Ti₆ON₂ (#58), (013) surface
functional: r2SCAN
work function: 3.12 eV

MgPd₅Ag₂ (#139), (112) surface
functional: r2SCAN
work function: 4.59 eV

1T-PdTe₂, (0001) surface
functional: r2SCAN
work function: 4.83 eV

NaCl-type LuBi, (110) surface
functional: r2SCAN+rVV10
work function: 4.10 eV

LaCu₂Ga₃ (#191), (112̄0) surface
functional: r2SCAN
work function: 4.12 eV

rock-salt InAs (#225), (210) surface
functional: r2SCAN+rVV10
work function: 4.63 eV
expt.: InAs (F-43m): work function 5.07 eV

Gd2Ru2O7 (Fd-3m), (110) surface
functional: r2SCAN
work function: 4.20 eV

MgHf₂Pt₂ (#127), (210) surface
functional: r2SCAN
work function: 3.92 eV

Nb3NiSi3 (C2/m), (113) surface, no spin
functional: r2SCAN
work function: 4.64 eV

CeAu₂Al₂ (#129), (100) surface
functional: r2SCAN
work function: 4.03 eV

La₂Pt₃Ge (#25), (110) surface
functional: r2SCAN
work function: 3.29 eV

Zr₄NbGa₃ (#140), (310) surface
functional: r2SCAN
work function: 3.92 eV

ThHg3 (P63/mmc), (10-10) surface
functional: r2SCAN
work function: 3.98 eV

ZrNi4Sn (F-43m), (100) surface
functional: r2SCAN
work function: 3.82 eV

La₄AgTe₃ (#13), (121) surface
functional: r2SCAN+rVV10
work function: 3.01 eV

SrZn (Pnma), (301) surface
functional: r2SCAN
work function: 2.89 eV

DyMn₂Si₂ (#139), (001) surface
functional: r2SCAN
work function: 2.91 eV

La2TiPd9 (P4/mmm), (110) surface
functional: r2SCAN
work function: 3.71 eV

A15 Nb₃Os (#223), (221) surface
functional: r2SCAN
work function: 3.77 eV

LiTi₂Ir₃ (#164), (022̄1) surface
functional: r2SCAN
work function: 4.19 eV

Pt₂ZnAl (#123), (101) surface
functional: r2SCAN
work function: 4.88 eV

Ti2ZnIn (P4/mmm), (111) surface
functional: r2SCAN
work function: 4.27 eV

ThSi2-type YSi2 (I41/amd), (103) surface
functional: r2SCAN
work function: 4.31 eV
expt.: YSi2 (phase not stated): work function 3.2 eV (thermionic emission)

Pd₂HfGa (#194), (112̄1) surface
functional: r2SCAN
work function: 4.36 eV

Mg₆GaGe₂ (#189), (303̄2) surface
functional: r2SCAN
work function: 3.77 eV

ZrPdGa₂ (#62), (103) surface
functional: r2SCAN
work function: 4.13 eV

Sm₂Pd₅Cu₅ (#65), (011) surface
functional: r2SCAN
work function: 4.22 eV

VW (#65), (011) surface
functional: r2SCAN
work function: 3.97 eV

Ti₂TaC₃ (#71), (103) surface
functional: r2SCAN
work function: 3.87 eV

TiNbB₃ (#63), (170) surface
functional: r2SCAN
work function: 4.60 eV

LuNiGa2 (Cmcm), (010) surface, no spin
functional: r2SCAN
work function: 3.23 eV

Dy₂Rh₆B (#225), (111) surface
functional: r2SCAN
work function: 4.28 eV